Simulation summary

atomic Zn adsorbed on Ru(0001) precovered with 15.7 Zn per nm², 1.59 nm² cell by rev-vdW-DF2 → shortest bond between an Zn atom of the adsorbate and an Zn atom of the surface 2.58 Å